{"compound": "gas-phase reaction Al(N(CH3)2)2(iPr-amd) → Al(CH3CH(CH3)NC(CH2)NCH(CH3)CH3)(N(CH3)2) + HN(CH3)2", "system": "iPr-amd: N,N'-diisopropylacetamidinate", "method": "ωB97M(2)//PBE0-D3(BJ)", "remark": "not checked against measurements", "298 K enthalpy of reaction [kJ mol⁻¹]": 228.2}
{"compound": "gas-phase reaction Ni(CH2CHCH2)2 → Ni + CH2CHCH2CH2CHCH2", "method": "r2SCAN-D4//PBE0-D3(BJ)", "remark": "not checked against measurements; a ground state's spin is unsure", "298 K enthalpy of reaction [kJ mol⁻¹]": 356.0}
{"compound": "the gas-phase reaction LaCl3 + NH3 → LaCl2(NH2) + HCl", "method": "CCSD(T)//PBE0-D3(BJ)", "remark": "not checked against measurements", "molar enthalpy of reaction, Δ_rH_m, at 298 K [kJ mol⁻¹]": 116.2}
{"compound": "gas-phase reaction Si(NEt2)4 + H2S → Si(NEt2)3(SH) + HNEt2", "method": "ωB97M-V//PBE0-D3(BJ)", "remark": "not checked against measurements", "molar enthalpy of reaction, Δ_rH_m, at 298 K [kJ mol⁻¹]": 2.1, "reaction free energy at 298 K and 1 bar [kJ mol⁻¹]": -19, "reaction free energy at 500 K and 1 bar [kJ mol⁻¹]": -31, "reaction free energy at 700 K and 1 bar [kJ mol⁻¹]": -43}
{"compound": "gas-phase reaction BH2(NMe2) → BH + HNMe2", "method": "r2SCAN-D4//PBE0-D3(BJ)", "remark": "not checked against measurements; the program warned about an electronic state", "molar enthalpy of reaction, Δ_rH_m, at 298 K [kJ mol⁻¹]": 533.3}
{"compound": "the gas-phase ligand exchange IrF6 + SiH2Cl2 → IrHF5 + SiHCl2F", "method": "r2SCAN-D4//ωB97X-D3(BJ)", "remark": "not checked against measurements; strong spin-orbit coupling is left out", "H(products) − H(reactants) at 298 K [kJ mol⁻¹]": -140.2}
{"compound": "gas-phase addition of HI to MoO2Br2 to form MoO(OH)Br2I", "method": "ωB97M-V//ωB97X-D3(BJ)", "remark": "not checked against measurements", "H(products) − H(reactants) at 298 K [kJ mol⁻¹]": 9.6, "molar Gibbs energy change on reaction at 100 °C and a pressure of 1 bar [kJ mol⁻¹]": 61.0, "molar Gibbs energy change on reaction at 200 °C and a pressure of 1 bar [kJ mol⁻¹]": 75.1, "molar Gibbs energy change on reaction at 300 °C and a pressure of 1 bar [kJ mol⁻¹]": 89.1, "molar Gibbs energy change on reaction at 400 °C and a pressure of 1 bar [kJ mol⁻¹]": 102.9}
{"compound": "gas-phase reaction HfCpCl3 + cyclo[NHSiH2NHSiH2] → Hf(cyclo[NSiH2NHSiH2])CpCl2 + HCl", "system": "second reactant: a molecular model of a silazane ring of two Si; surface modeled: silicon nitride", "method": "ωB97M-V//ωB97X-D3(BJ)", "remark": "not checked against measurements; a structure keeps a stray imaginary mode", "H(products) − H(reactants) at 298 K [kJ mol⁻¹]": 54.9, "molar Gibbs energy change on reaction at 100 °C and a pressure of 1 bar [kJ mol⁻¹]": 66.2, "molar Gibbs energy change on reaction at 200 °C and a pressure of 1 bar [kJ mol⁻¹]": 70.0, "molar Gibbs energy change on reaction at 300 °C and a pressure of 1 bar [kJ mol⁻¹]": 73.8, "molar Gibbs energy change on reaction at 400 °C and a pressure of 1 bar [kJ mol⁻¹]": 77.7}